PBEsol+DMFT run on HfSc2MnRu2 (I4/mmm) finished: largest lasting moment of a d shell in the paramagnet = 2.468 μB, largest instantaneous moment of a d shell = 2.902 μB
PBEsol+DMFT run on monoclinic FeCoAs4 (P2/m, monoclinic), V_As[0] (next to 1 As, 2 Co and 1 Fe), 24-atom cell finished: largest lasting moment of a d shell in the paramagnet = 0.784 μB, largest instantaneous moment of a d shell = 1.744 μB
PBEsol+DMFT run on monoclinic Y2CrMnO6 (P21/c, monoclinic), (010) facet, 5.6 Å film (remark: not the ground state) finished: largest lasting moment of a d shell in the paramagnet = 3.832 μB, largest instantaneous moment of a d shell = 3.921 μB
PBEsol+DMFT run on tetragonal YNbAsO (P4/nmm, tetragonal), Y_Nb[0], 32-atom cell finished: largest lasting moment of a d shell in the paramagnet = 0.201 μB, largest instantaneous moment of a d shell = 1.744 μB
PBEsol+DMFT run on monoclinic CoCu2Al (C2/m, monoclinic) finished: largest lasting moment of a d shell in the paramagnet = 0.415 μB, largest instantaneous moment of a d shell = 1.405 μB, mass enhancement of the quasiparticles = 1.671
PBEsol+DMFT run on cubic TiNb3CN3 (Pm-3m, cubic), V_C[0], 32-atom cell finished: largest lasting moment of a d shell in the paramagnet = 0.098 μB, largest instantaneous moment of a d shell = 1.631 μB
PBEsol+DMFT run on Ag2CoSn3Se8 (R-3m) finished: largest lasting moment of a d shell in the paramagnet = 0.685 μB, largest instantaneous moment of a d shell = 1.505 μB
PBEsol+DMFT run on orthorhombic CrZrTaC3 (Imm2, orthorhombic), (010) facet, 8.9 Å film finished: largest lasting moment of a d shell in the paramagnet = 1.904 μB, largest instantaneous moment of a d shell = 2.562 μB
PBEsol+DMFT run on FeCo2B, (010) film, about 10 Å thick finished: largest lasting moment of a d shell in the paramagnet = 1.883 μB, largest instantaneous moment of a d shell = 2.383 μB
PBEsol+DMFT run on tetragonal HfCo2B2 (I4/mmm, tetragonal), C_B, 1 in 10 finished: largest lasting moment of a d shell in the paramagnet = 0.081 μB, largest instantaneous moment of a d shell = 1.428 μB
PBEsol+DMFT run on cubic NbCo4Pt (F-43m, cubic), Pt_Co[0], 24-atom cell finished: largest lasting moment of a d shell in the paramagnet = 0.640 μB, largest instantaneous moment of a d shell = 1.745 μB
PBEsol+DMFT run on tetragonal FeIr6Pt (P4/mmm, tetragonal), V_Pt[0], 32-atom cell finished: largest lasting moment of a d shell in the paramagnet = 1.266 μB, largest instantaneous moment of a d shell = 2.203 μB
PBEsol+DMFT run on rhombohedral Fe3Ge2 (R-3m, rhombohedral), (10-11) facet, 4.2 Å film finished: largest lasting moment of a d shell in the paramagnet = 2.155 μB, largest instantaneous moment of a d shell = 2.513 μB
PBEsol+DMFT run on tetragonal ScMnGe (I4/mmm, tetragonal), (001) facet, 6.7 Å film finished: largest lasting moment of a d shell in the paramagnet = 1.805 μB, largest instantaneous moment of a d shell = 2.562 μB, mass enhancement of the quasiparticles = 3.688
PBEsol+DMFT run on orthorhombic PdNiCuSn (Pmmm, orthorhombic), Ag_Pd, 25% Ag finished: largest lasting moment of a d shell in the paramagnet = 0.082 μB, largest instantaneous moment of a d shell = 0.961 μB
PBEsol+DMFT run on cubic Cu6InO8Cl (Fm-3m, cubic), He_i[0], 32-atom cell finished: largest lasting moment of a d shell in the paramagnet = 0.471 μB, largest instantaneous moment of a d shell = 0.905 μB
PBEsol+DMFT run on Mn2Zr2CGe2 (I4/mmm), (100) surface, 5.7 Å film finished: largest lasting moment of a d shell in the paramagnet = 3.501 μB, largest instantaneous moment of a d shell = 3.671 μB
PBEsol+DMFT run on hexagonal ZrMn6AlSn5 (P-6m2, hexagonal) finished: largest lasting moment of a d shell in the paramagnet = 2.213 μB, largest instantaneous moment of a d shell = 2.792 μB
PBEsol+DMFT run on Ti5Se4 (I4/m), Fe substituting for Ti (12-fold site), 1 in 15 finished: largest lasting moment of a d shell in the paramagnet = 2.155 μB, largest instantaneous moment of a d shell = 2.443 μB
PBEsol+DMFT run on hexagonal Ta2WVS8 (P-6m2, hexagonal) finished: largest lasting moment of a d shell in the paramagnet = 0.563 μB, largest instantaneous moment of a d shell = 1.841 μB
PBEsol+DMFT run on orthorhombic ScHfRuIr (Imm2, orthorhombic) finished: largest lasting moment of a d shell in the paramagnet = 0.046 μB, largest instantaneous moment of a d shell = 1.440 μB, mass enhancement of the quasiparticles = 1.061
PBEsol+DMFT run on tetragonal V2CrCo (P4/mmm, tetragonal) finished: largest lasting moment of a d shell in the paramagnet = 0.466 μB, largest instantaneous moment of a d shell = 1.891 μB, mass enhancement of the quasiparticles = 1.517
PBEsol+DMFT run on monoclinic Fe2Pt2Ni3 (C2/m, monoclinic), (100) facet, 4.1 Å film finished: largest lasting moment of a d shell in the paramagnet = 2.819 μB, largest instantaneous moment of a d shell = 2.958 μB
PBEsol+DMFT run on LiNbO3-type zinc metatitanate, Mo_Zn, 1 in 8 finished: largest lasting moment of a d shell in the paramagnet = 1.884 μB, largest instantaneous moment of a d shell = 2.268 μB
PBEsol+DMFT run on tetragonal Sc4CoAl3 (P4/mmm, tetragonal), Ir_Co, 1 in 4 finished: largest lasting moment of a d shell in the paramagnet = 0.684 μB, largest instantaneous moment of a d shell = 1.559 μB
PBEsol+DMFT run on hexagonal Ti4SnSiN2 (P-6m2, hexagonal) finished: largest lasting moment of a d shell in the paramagnet = 0.123 μB, largest instantaneous moment of a d shell = 1.578 μB
PBEsol+DMFT run on trigonal NiAu2Sb6 (P-31m, trigonal), Xe_i[0], 27-atom cell finished: largest lasting moment of a d shell in the paramagnet = 0.070 μB, largest instantaneous moment of a d shell = 0.954 μB
PBEsol+DMFT run on orthorhombic Sc5Si2Sb (Fmmm, orthorhombic), Nb_Sc (9-fold site), 1 in 20 finished: largest lasting moment of a d shell in the paramagnet = 0.233 μB, largest instantaneous moment of a d shell = 1.791 μB
PBEsol+DMFT run on tetragonal Cu2PdCo4Pt (P4/mmm, tetragonal) finished: largest lasting moment of a d shell in the paramagnet = 1.518 μB, largest instantaneous moment of a d shell = 1.842 μB, mass enhancement of the quasiparticles = 5.527
PBEsol+DMFT run on tetragonal MnFeNi6 (P4/mmm, tetragonal) finished: largest lasting moment of a d shell in the paramagnet = 3.430 μB, largest instantaneous moment of a d shell = 3.613 μB
PBEsol+DMFT run on BaRuO3 (P63mc) finished: largest lasting moment of a d shell in the paramagnet = 0.813 μB, largest instantaneous moment of a d shell = 1.676 μB, mass enhancement of the quasiparticles = 1.960
PBEsol+DMFT run on monoclinic MnCo4Pd (P2/m, monoclinic), (110) facet, 4.4 Å film finished: largest lasting moment of a d shell in the paramagnet = 4.006 μB, largest instantaneous moment of a d shell = 4.088 μB